Task: estimate the optB88-vdW result for the Se(S) defect in 1T-NbS2 (1 in every 18 substituted).
Answer: density of states within about 0.4 eV of the Fermi level 0.538 states/eV per atom

Q: What does r²SCAN+rVV10 give for a neutral Zn vacancy in ZnB2CrO6 [R-3] (40-atom cell, from the pure elements) (remark: doubtful: it includes the strain energy of another functional's geometry)?
A: The formation energy is 5.63 eV.

Task: estimate the r²SCAN+SOC result for C4NbSi2W [P3m1, no. 156].
Answer: density of states within about 0.4 eV of the Fermi level 0.340 states/eV per atom

Task: estimate the DFT (r2SCAN) result for the Pb(Al) defect in AlCTi2 MAX phase [P63/mmc, no. 194] (5.56% Pb doping).
Answer: density of states within about 0.4 eV of the Fermi level 0.367 states/eV per atom

Task: estimate the DFT (r2SCAN) result for Cs4CuKO2Te [P4/mmm, no. 123].
Answer: volume 36.2 Å³ per atom

Q: What does DFT (r2SCAN) give for C2PbSnTi4 [P2/m, no. 10]?
A: The transverse speed of sound in a polycrystal is 2.935 km/s and the elastic Debye temperature is 391.8 K.

Q: What does hybrid DFT (HSE06) give for a neutral Hf-on-W antisite (site 1 of 2) in HfW2TiO8 [Imm2] (36-atom cell)?
A: The density of states within about 0.4 eV of the Fermi level is 0.166 states/eV per atom.

Task: estimate the DFT (r2SCAN) result for the La(Eu) defect in EuInPt4 [F-43m, no. 216] (1 in every 4 substituted).
Answer: substitution energy -0.68 eV

Q: What does DFT (r2SCAN) give for the (10-11) face of In3ScTi3 [P63/m, no. 176] (slab thickness = 7.8 Å)?
A: The mean distance to the nearest neighbour is 2.761 Å, the distance between the film's outermost nuclei is 7.010 Å and the shortest distance between two atoms is 2.557 Å.

Task: estimate the DFT (PBEsol) result for Ta2Nb5 [C2/m].
Answer: density of states within about 0.4 eV of the Fermi level 1.340 states/eV per atom

Task: estimate the DFT-LDA result for the (110) face of GaPdRhZn [P4mm, no. 99] (slab thickness = 8.6 Å) (remark: doubtful: it includes the strain energy of another functional's geometry).
Answer: surface energy 1.60 J/m²

Task: estimate the hybrid DFT (HSE06) result for Co substituting for Ni in NiP2 [Pnnm] (1 in 8).
Answer: substitution energy -0.29 eV

Q: What does PET-OMat-S (machine-learned potential) give for FeMn2V3 [P4/mmm, no. 123] (remark: without LO-TO splitting)?
A: The highest zone-center phonon is 339 cm⁻¹.

Q: What does hybrid DFT (HSE06) give for the (110) surface of Cs3BP2 [C2/c] (6.6 Å film)?
A: The ionization energy is 2.59 eV.

Q: What does optB88-vdW give for the H(i)^0 defect in BaRh2Si9 [P-1, no. 2] (48-atom supercell, referenced to the pure elements) (remark: doubtful: it includes the strain energy of another functional's geometry)?
A: The formation energy is 0.66 eV.

Q: What does DFT (r2SCAN) give for GeIr7NiSn3 [Cm, no. 8]?
A: The mean distance from Ge to its 9 nearest neighbours is 2.671 Å and the mean distance from Sn to its 9 nearest neighbours is 2.725 Å.